Calculated properties

compound; symmetry; system; method; result
tetragonal MgNi2O4; I4_1/a; Mn_Ni defect, 12.5% Mn substitution; PBE; "electronic density of states near the Fermi level (within about 0.4 eV) 0.375 states/eV per atom; spin polarization near the Fermi level 86.25 %; net magnetic moment of the simulation cell (spin only) 10.99 μB; maximum site-projected spin moment 2.745 μB"
monoclinic TaWMoS6; Cm; -; optB88-vdW; electronic density of states near the Fermi level (within about 0.4 eV) 0.280 states/eV per atom